First-principles data

Al9Co2 [P2_1/c] was studied in DFT-r2SCAN, where its magnetization M equals 0.0 μB per atom.
GaFe8 [I4/mmm] was studied in DFT-r2SCAN, where its magnetization M equals 2.3 μB per atom.
ordered Sn0.5Ge0.5O2 [Cmmm] was studied in r2SCAN+rVV10, where its magnetization M equals 0.0 μB per atom.
Pd6CaSb4 [P-6m2] was studied in DFT-r2SCAN, where its magnetization M equals 0.0 μB per atom.